{"formula": "Ta3WSe8", "sg": "No. 8", "xc": "HSE06+D3(BJ)", "remark": "doubtful: it includes the strain energy of another functional's geometry", "E_f [eV/atom]": -0.84}
{"formula": "NiHfAs2", "sg": "No. 129", "xc": "r²SCAN", "E_f [eV/atom]": -0.69}
{"formula": "ordered Ge0.75Si0.25", "sg": "No. 11", "xc": "HSE06", "E_f [eV/atom]": 0.03}
{"formula": "ordered BeSe0.5Te0.5", "sg": "No. 122", "xc": "rSCAN", "E_f [eV/atom]": -0.69}